Computed values

| Formula | System | Theory | Remark | Core-level Si 2p binding-energy shift (relative to the mean line inside the Si without the defect) [eV] |
|---|---|---|---|---|
| Si(001)–SiO₂ interface subjected to a biaxial compression of 1.5% | Si atom (bonded to 3 Si at 2.37 Å; 2.2 Å from the defect's centre; 3.3 Å into the Si from the interface) at a Si vacancy (charge -2; 2.1 Å into the Si from the interface) in a stack | r2SCAN ΔSCF on HSE06 geometries | atoms' shifts narrowly missed their lab check; one small model of the interface; the frozen core made Si's shifts 12% too large in test molecules | -1.31 |